Calculated properties

Within rev-vdW-DF2, TiF₂/Ti₅Si₃(0001) with mixed Si/Ti termination (remark: the program warned about an electronic state) is found to have a net Bader charge on the adsorbate of -0.17 e, a work function change on adsorption (one adsorbate per 1.44 nm²) of -0.08 eV and a highest harmonic wavenumber of the adsorbate of 469 cm-1.
Within r2SCAN+rVV10, atomic N adsorbed on a free monolayer of WS2 (coverage 0.72 per nm²) (remark: at best metastable, as a reacted form is lower in r2SCAN+rVV10) is found to have a net Bader charge on the adsorbate of -1.09 e, a vacuum level shift on adsorption of 0.00 eV and a magnitude of the adsorbate's Hirshfeld spin moment of 0.51 μB.
CH₃CH₂C(O)CCHCCHCH on Mo(110) was studied in rev-vdW-DF2, where its net Bader charge on the adsorbate equals -2.65 e, its work function change on adsorption (one adsorbate per 1.12 nm²) equals -0.61 eV and its highest harmonic wavenumber of the adsorbate equals 3019 cm-1.
Within r2SCAN+rVV10, SiCl4 adsorbed on fluorinated rutile TiO2(110), with 5.2 terminal F and 5.2 bridging F per nm² (coverage 0.87 per nm², intact) (remark: the surface is metastable, as it has a lower form) is found to have a net Bader charge on the adsorbate of 0.03 e and a vacuum level shift on adsorption of -0.06 eV.
Within rev-vdW-DF2, CNH on Pt(111) is found to have a net Bader charge on the adsorbate of -0.13 e, a work function change on adsorption (one adsorbate per 1.29 nm²) of -0.26 eV and a highest harmonic wavenumber of the adsorbate of 3443 cm-1.
Within r2SCAN+rVV10, benzene adsorbed on Ru(0001), with a quarter layer of O in hcp hollows (2×2) (molecularly adsorbed at 0.99 per nm²) is found to have a net Bader charge on the adsorbate of -0.16 e and a work function change on adsorption of -1.03 eV.
Within r2SCAN+rVV10, Zr(NMe2)4 adsorbed on β-Si3N4(0001) with 6.0 F and 6.0 NH per nm² (molecularly adsorbed at 0.67 per nm²) (remark: at best metastable, as a reacted form is lower in r2SCAN+rVV10) is found to have a net Bader charge on the adsorbate of 0.08 e and a vacuum level shift on adsorption of -0.09 eV.
SiCl4 adsorbed on zinc-blende ZnS(110), with one H2S for each top Zn, a third of them split into SH and H (molecularly adsorbed at 0.82 per nm²) was studied in r2SCAN+rVV10, where its net Bader charge on the adsorbate equals -0.01 e and its vacuum level shift on adsorption equals -0.03 eV.
Within rev-vdW-DF2, CH₃ on CHC/Rh(111) at a precoverage of 4.0 CHC/nm² (lateral cell area: 1.01 nm²) (remark: the surface itself rearranges; the layer rearranges into a lower form than its reference) is found to have a net Bader charge on the adsorbate of -0.13 e, a work function change on adsorption of 0.00 eV and a highest harmonic wavenumber of the adsorbate of 3025 cm-1.
pyrrole adsorbed on Ir(111), with a quarter layer of O in fcc hollows (2×2) (molecularly adsorbed at 0.98 per nm²) was studied in r2SCAN+rVV10 (remark: a bond of the surface opens), where its net Bader charge on the adsorbate equals 0.65 e and its work function change on adsorption equals -1.13 eV.
atomic H adsorbed on Si-terminated C54-TiSi2(111) precovered with 17.6 Ti per nm² (lateral cell area: 1.36 nm²) was studied in rev-vdW-DF2 (remark: the program warned about an electronic state), where its net Bader charge on the adsorbate equals -0.70 e, its work function change on adsorption equals 0.02 eV and its highest harmonic wavenumber of the adsorbate equals 1129 cm-1.
Within r2SCAN+rVV10, AlMe2(OiPr) adsorbed on Si(100)-(2×1), with one F on each dimer atom (coverage 0.85 per nm², intact) (remark: at best metastable, as a reacted form is lower in r2SCAN+rVV10) is found to have a net Bader charge on the adsorbate of 0.09 e and a vacuum level shift on adsorption of -1.26 eV.
Within r2SCAN+rVV10, H2S adsorbed on bare InP(110) (coverage 0.68 per nm², intact) is found to have a net Bader charge on the adsorbate of 0.03 e and a vacuum level shift on adsorption of -0.13 eV.
Cu(hfac)(vtms) adsorbed on Al-terminated θ-CuAl2(001) precovered with 21.9 Cu per nm² (1.83 nm² cell, hfac: hexafluoroacetylacetonate, vtms: vinyltrimethylsilane, SiC5H12) was studied in rev-vdW-DF2 (remark: the surface itself rearranges; the layer rearranges into a lower form than its reference; it may split as it lands; the layer is metastable), where its net Bader charge on the adsorbate equals -0.59 e, its work function change on adsorption equals -0.15 eV and its highest harmonic wavenumber of the adsorbate equals 3097 cm-1.
PF adsorbed on Ru/Si-terminated CsCl-type RuSi(110) was studied in rev-vdW-DF2, where its net Bader charge on the adsorbate equals -0.51 e, its work function change on adsorption (one adsorbate per 0.97 nm²) equals 0.14 eV and its highest harmonic wavenumber of the adsorbate equals 782 cm-1.
Within r2SCAN+rVV10, SiHMe3 adsorbed on bare NiAl(110) (molecularly adsorbed at 1.08 per nm²) is found to have a net Bader charge on the adsorbate of 0.04 e and a work function change on adsorption of -1.00 eV.
Within rev-vdW-DF2, CH₂CHCHCH/TiN(100) with mixed N/Ti termination is found to have a net Bader charge on the adsorbate of -0.62 e, a work function change on adsorption (one adsorbate per 1.07 nm²) of 0.31 eV and a highest harmonic wavenumber of the adsorbate of 3132 cm-1.
CO on Si-terminated tetragonal MoSi₂(112) at an initial Si adatom coverage of 15.7 × 10¹⁴ cm⁻² (lateral cell area: 1.65 nm²) was studied in rev-vdW-DF2 (remark: the surface itself rearranges; the layer rearranges into a lower form than its reference; the search may have missed a lower arrangement of the layer; the layer is metastable), where its net Bader charge on the adsorbate equals -0.46 e, its work function change on adsorption equals -0.04 eV and its highest harmonic wavenumber of the adsorbate equals 1975 cm-1.
Within r2SCAN+rVV10, Cl2 adsorbed on 4H-SiC(0001), with one OH on each top Si atom (coverage 1.02 per nm², intact) (remark: an idealized termination) is found to have a net Bader charge on the adsorbate of -0.03 e and a vacuum level shift on adsorption of 0.20 eV.
SiH3(NMe2) adsorbed on bare monoclinic HfO2(-111) (molecularly adsorbed at 0.76 per nm²) was studied in r2SCAN+rVV10, where its net Bader charge on the adsorbate equals 0.29 e and its vacuum level shift on adsorption equals -0.05 eV.
Within r2SCAN+rVV10, SiH₄ on low-cristobalite SiO₂(101) with OSiMe3 and OH densities of 2.4 and 2.4 per nm², respectively (molecularly adsorbed at 0.61 per nm²) (remark: one of several forms of this termination) is found to have a net Bader charge on the adsorbate of 0.02 e and a vacuum level shift on adsorption of 0.06 eV.
Within r2SCAN+rVV10, F adsorbed on Ge(111):H, one H per top Ge atom (at an adsorbate coverage of 0.80 per square nanometre) (remark: a self-trapped state could be lower; the gap nearly closes, so it's sensitive to the cell and method; at best metastable, as a reacted form is lower in r2SCAN+rVV10) is found to have a net Bader charge on the adsorbate of -0.77 e, a vacuum level shift on adsorption of 0.44 eV and a magnitude of the adsorbate's Hirshfeld spin moment of 0.02 μB.
Within rev-vdW-DF2, the Si-terminated HfSi(210) slab with NH₂ adsorbed (bulk axes b < c < a) is found to have a net Bader charge on the adsorbate of -0.62 e, a work function change on adsorption (one adsorbate per 1.07 nm²) of -0.25 eV and a highest harmonic wavenumber of the adsorbate of 3409 cm-1.
Within r2SCAN+rVV10, butanal adsorbed on hydroxylated monoclinic ZrO2(-111), with 4.5 bridging OH per nm² (molecularly adsorbed at 0.75 per nm²) (remark: a bond of the surface opens) is found to have a net Bader charge on the adsorbate of -0.12 e and a vacuum level shift on adsorption of -0.17 eV.
Within r2SCAN+rVV10, Zr(NMe2)4 adsorbed on bare β-Ga2O3(010) (molecularly adsorbed at 0.73 per nm²) (remark: partly dissociated, with a bond stretched by over 18%; the surface is metastable, as it has a lower form; a bond of the surface opens) is found to have a net Bader charge on the adsorbate of 0.39 e and a vacuum level shift on adsorption of -1.50 eV.
Within rev-vdW-DF2, CH3NC adsorbed on Mo/N-terminated β-Mo2N(001) is found to have a net Bader charge on the adsorbate of -1.13 e, a work function change on adsorption (one adsorbate per 1.08 nm²) of -0.25 eV and a highest harmonic wavenumber of the adsorbate of 3024 cm-1.
Within rev-vdW-DF2, Ta(CH3C(CH2)(CH3)N)(N(CH3)2)3 adsorbed on Si-terminated TaSi2(10-12) is found to have a net Bader charge on the adsorbate of -1.08 e, a work function change on adsorption (one adsorbate per 2.04 nm²) of -1.29 eV and a highest harmonic wavenumber of the adsorbate of 3057 cm-1.
CH3C adsorbed on N-terminated ε-TaN(10-11) was studied in rev-vdW-DF2, where its net Bader charge on the adsorbate equals -1.11 e, its work function change on adsorption (one adsorbate per 1.12 nm²) equals -0.13 eV and its highest harmonic wavenumber of the adsorbate equals 2951 cm-1.
Within r2SCAN+rVV10, Bi(OtBu)3 adsorbed on bare Cu(111) (molecularly adsorbed at 0.67 per nm²) is found to have a net Bader charge on the adsorbate of -0.62 e and a work function change on adsorption of -1.29 eV.
Within r2SCAN+rVV10, atomic O adsorbed on Si0.5Ge0.5(100)-(2×1), with one Cl on each dimer atom (at an adsorbate coverage of 0.82 per square nanometre) (remark: one random arrangement of the alloy; a bond of the surface opens) is found to have a net Bader charge on the adsorbate of -1.69 e, a vacuum level shift on adsorption of 0.00 eV and a magnitude of the adsorbate's Hirshfeld spin moment of 0.00 μB.
CH3CH2CO adsorbed on Co(0001) was studied in rev-vdW-DF2, where its net Bader charge on the adsorbate equals -0.58 e, its work function change on adsorption (one adsorbate per 0.85 nm²) equals -0.56 eV and its highest harmonic wavenumber of the adsorbate equals 3026 cm-1.
Ir(EtCp) adsorbed on Al/Ir-terminated IrAl(110) was studied in rev-vdW-DF2, where its net Bader charge on the adsorbate equals -0.75 e, its work function change on adsorption (one adsorbate per 1.02 nm²) equals -1.06 eV and its highest harmonic wavenumber of the adsorbate equals 3155 cm-1.